DFT results

Crystal  System  Method  Nuclear quadrupole coupling constant (NQCC) of gallium-69 [MHz]  N↑ − N↓ in the atom's Voronoi cell [electrons]
wurtzite GaN  defect pair of Ga-site Zn and Ga-site Sc, charge 0, spin 1/2, about Cs symmetry, nucleus: Ga with 4 N at 1.93 to 1.96 Å, 1.95 Å from the atom with the most spin, mean of 2 alike  PBEsol on HSE06 geometries  10.4  0.000